First-principles data

According to PBEsol ΔSCF on r²SCAN+rVV10 geometries, a Hf atom (in C9H17HfN2O3; bonded to 2 N and 3 C, and to 2 O of the surface) of the adsorbed product of the step O-Hf(C5H5)(NMe2)2* + O3 → O-Hf(NMe2)2(C5H5O3)* (earlier: HfCp(NMe2)3 binds at O-H and loses NMe2 as HNMe2) on monoclinic HfO2(-111) hydroxylated to 2.3 bridged and 2.3 terminal OH groups/nm² (coverage 0.76 per nm²) (remark: its lab check passed, but had no case like this; its calibration, in a metal, may not carry over; the product may have lower forms; less sure for a transition metal in a compound) has an EB(Hf 4f7/2) (adsorbate-free surface E_vac = 0, calibrated to one experimental line) of 20.45 eV.